{"compound": "Ag2Al2S3Te", "space_group": "C2, no. 5", "method": "hybrid DFT (HSE06)", "lattice constant a [Å]": 12.07, "lattice constant b [Å]": 5.819, "lattice constant c [Å]": 6.028, "density [g/cm³]": 4.363, "mean distance to the nearest neighbour [Å]": 2.382, "β of the conventional cell [°]": 117.5}